Simulation summary

| Crystal | System | Functional | Remark | E_seg at the most stable segregation site, relative to a substitutional site in bulk MoSi2 (negative if bound) [eV] |
|---|---|---|---|---|
| As in place of Si at the coincidence heterointerface of tetragonal MoSi2(110) and N-terminated 2H (wurtzite) AlN(000-1) | 0.71 nm² of interface per solute atom, surface cell ratio 4:9, relative rotation 0.1°, residual AlN strain -2.8% / -3.1% | RPBE | not checked against measurements; an idealized interface, with no sites tried inside the AlN | -0.53 |